DFT results

PBE+D4 gives AuAl [No. 11] (remark: doubtful: it includes the strain energy of another functional's geometry) a ΔHf of -0.37 eV/atom. Experiment gives AuAl (phase not stated) a formation enthalpy of -18.5 kcal/mol (298 K). r²SCAN predicts that ordered Ta0.5Nb0.5S0.5Se1.5 [No. 156] (remark: doubtful: it includes the strain energy of another functional's geometry) has a ΔHf of -1.00 eV/atom. PET-OMat-S (machine-learned potential) gives FeCo2Mn [No. 47] a ΔHf of 0.04 eV/atom. SCAN gives TiAlO3 [R-3] (remark: doubtful: it includes the strain energy of another functional's geometry) a ΔHf of -3.27 eV/atom.